DFT results

At the DFT (PBEsol) level, GeSiO4 (space group Pmn21) (+3% shear strain between [001] and [100]) shows an electron effective mass m* of 0.37 mₑ.
According to SevenNet-0+D3(BJ) (machine-learned potential), Al$_2$YScN$_4$ (space group P2/m) (ε$_{biax}$ = -1.5% in the (010) plane) has a volume per atom of 10.5 Å^3/atom.
At the DFT (PBE) level, Ni4GeSi3 (space group P21) (at 10 GPa) shows a lattice parameter a of 6.329 angstrom, a length of lattice vector b of 4.494 angstrom, a lattice constant c of 6.383 angstrom, a mass density of 7.164 g/cc, a mean nearest-neighbor separation of 2.352 angstrom and a ⟨d$_{NN}$⟩ (Ni site, 13-fold coordination) of 2.575 angstrom.
At the DFT (PBEsol) level, Ga5P4As (space group R3m) shows a lattice parameter a of 3.877 angstrom, a lattice constant c of 47.47 angstrom, a mass density of 4.414 g/cc, a mean nearest-neighbor separation of 2.362 angstrom, a minimum distance from Ga to its nearest neighbors of 2.351 angstrom and a first-shell Ga bond distance (max.) of 2.443 angstrom.
At the RPBE level, TiNbO4 (space group I-4m2) shows a magnetic moment of 0.11 μB/atom.
According to SevenNet-l3i5 (machine-learned potential), TiW2B6 (space group R-3m) has an elastic stiffness constant C$_{11}$ of 425.1 GPa, an elastic stiffness constant C$_{12}$ of 230.2 GPa, an elastic stiffness constant C$_{13}$ of 181.4 GPa, an elastic stiffness constant C$_{33}$ of 296.0 GPa and an elastic stiffness constant C$_{44}$ of -63.21 GPa.
At the GFN1-xTB (tight binding) level, Si$_3$C$_2$ (space group R3m) (ε$_{biax}$ = -1.5% in the (0001) plane) shows a density of electronic states g(E) within roughly 0.2 eV on either side of the Fermi level of 0.217 states/eV per atom.
According to RPBE, w-AlN (keeping the GaN lattice) has an average high-frequency dielectric constant of 4.682, a direction-averaged n(0) of 2.164 and a birefringence Δn (n$_e$ − n$_o$) of 0.058. Measurements on unstrained AlN (P63mc) find an electronic permittivity of 4.6. Measurements on unstrained AlN (wurtzite, P63mc) find a refractive index of 2.2 (300 K).